DFT results

SiMe3(NMe2) adsorbed on GaAs(100)-(2×2), ending in As-S pairs, molecular adsorption, coverage 0.78 nm⁻² by HSE06-D3//r2SCAN+rVV10 (remark: not checked against measurements) => adsorption energy (negative if bound) -0.81 eV
CO on the Al/Co-terminated (110) surface of CoAl at an initial O coverage of 6.6 atoms nm⁻², surface cell area 0.91 nm² by r2SCAN+rVV10//rev-vdW-DF2 (remark: the same calculation in rev-vdW-DF2 missed its lab check on clean surfaces; the energy of spin polarization is rev-vdW-DF2's; the program warned about an electronic state; the slab's lower magnetic state isn't used) => adsorption energy (negative if bound) -2.61 eV, change in adsorption energy from the clean surface (positive if weaker) -0.08 eV
adsorbed 1,3-cyclohexadiene on Mo(110) at a PF₃ precoverage of 3.6 nm⁻², 1.12 nm² cell, chd: 1,3-cyclohexadiene by rev-vdW-DF2 (remark: this method missed its lab check on clean surfaces) => adsorption energy (negative if bound) -2.68 eV, change in adsorption energy from the clean surface (positive if weaker) -0.01 eV
RuO₄ adsorbed on the Al/Ru-terminated RuAl(110) surface by RPBE//rev-vdW-DF2 (remark: the same calculation in rev-vdW-DF2 missed its lab check) => adsorption energy (negative if bound) -4.11 eV, formation energy (against Ru(s), H2O(g) and H2(g)) 1.87 eV
NO adsorbed on chlorinated monoclinic HfO2(-111), with 2.3 terminal Cl and 6.9 bridging Cl per nm², coverage 0.76 per nm², intact by ωB97M-V//r2SCAN+rVV10 (remark: not checked against measurements) => adsorption energy (negative if bound) -0.18 eV
CH3NHCH2CH2N(CH3)CH3 adsorbed on Al-terminated Ni2Al3(10-11) by optB88-vdW//rev-vdW-DF2 (remark: the same calculation in rev-vdW-DF2 missed its lab check) => adsorption energy (negative if bound) -1.95 eV, formation energy (against CH4(g), NH3(g) and H2(g)) 3.01 eV
HCHO adsorbed on Ru(0001) precovered with 3.1 Me-amd per nm², 1.59 nm² cell, Me-amd: N,N'-dimethylacetamidinate by RPBE//rev-vdW-DF2 (remark: the same calculation in rev-vdW-DF2 missed its lab check on clean surfaces) => adsorption energy (negative if bound) -0.05 eV
Al(CH₃)₂Br adsorbed on the ZrAl₃(110) surface, D0₂₃ structure, Al-terminated by r2SCAN+rVV10//rev-vdW-DF2 (remark: the same calculation in rev-vdW-DF2 missed its lab check; some starts fell apart, so it may be short-lived) => adsorption energy (negative if bound) -1.67 eV, formation energy (against Al(s), HBr(g), CH4(g) and H2(g)) -1.45 eV